- orthorhombic PbZrO$_{3}$ (Pbam), Sc$_{Zr}$: HSE06 hybrid DFT (remark: this charge state isn't settled) distance from the Sc atom to its nearest neighbour, O (charge +3) 2.04 Å, displacement of the Sc atom from the lattice site (charge +3) 0.07 Å, distance from the Sc atom to its nearest neighbour, O (charge -1) 2.04 Å, displacement of the Sc atom from the lattice site (charge -1) 0.02 Å